{"compound": "freestanding (101)-oriented HfO2 thin film 12 cation layers thick, cut from the ferroelectric orthorhombic Pca2_1 phase", "system": "polar axis c, 1×2 cell, with 1 × (O²⁻ added on the positive face and O²⁻ taken off on the negative face) per 73 Å² cell", "method": "r²SCAN+rVV10", "remark": "not checked against measurements", "interlayer spacing between cation layers 7 and 8 (numbered from the positively polarized surface) [Å]": 1.806, "interlayer spacing between cation layers 8 and 9 (numbered from the positively polarized surface) [Å]": 1.817, "interlayer spacing between cation layers 9 and 10 (numbered from the positively polarized surface) [Å]": 1.806, "interlayer spacing between cation layers 10 and 11 (numbered from the positively polarized surface) [Å]": 1.880, "interlayer spacing between cation layers 11 and 12 (numbered from the positively polarized surface) [Å]": 1.662}